First-principles data

## Ga6MoNb (P4/mmm, #123), on the lattice of NbMoAl6
DFT (r2SCAN) results
density of electronic states g(E) within roughly 0.2 eV on either side of the Fermi level: 0.165 states/eV per atom
DOS spin polarization near EF: 48.95 %
polycrystalline shear modulus in the Voigt-Reuss-Hill approximation: 86.67 GPa
E_VRH: 215.9 GPa
second-order elastic constant C11: 229.9 GPa
second-order elastic constant C12: 121.2 GPa

## Hg2Ca3AsP3 (Cm, #8)
DFT (r2SCAN) results
calculated VBM–CBM gap: 0.00 eV